CaIrSi3 (space group I4mm) by DFT-PBE => atomic volume 17.6 Å^3/atom